tantalum adatom on copper (100) by RPBE (remark: the same calculation in r2SCAN+rVV10 missed its lab check on metal adatoms; functionals disagree on its spin) => adsorption energy from the free atom (negative if bound) -3.815 eV